{"formula": "Cu2CaSiSSe3", "sg": "Cm", "xc": "DFT-PBEsol", "mean electron effective mass [m_e]": 0.18}
{"formula": "CoFeBi2O8", "sg": "Cmmm", "case": "+1.5% biaxial strain in the (100) plane", "xc": "DFT-HSE06", "calculated band gap [eV]": 0.00}
{"formula": "HfZrTiSe6", "sg": "P312", "case": "+0.5% biaxial strain in the (0001) plane", "xc": "rev-vdW-DF2", "density of states within about 0.2 eV of the Fermi level [states/eV per atom]": 0.151, "energy relative to the unstrained cell [meV/atom]": 0.362, "mean in-plane stress, positive in tension [GPa]": 0.608}
{"formula": "C₂₆H₁₂Br₄FeO₂S₁₂", "sg": "C2/c", "case": "+1% (001) biaxial strain", "xc": "r²SCAN+D3(BJ)", "longest distance from H to its first shell of neighbours [Å]": 1.083}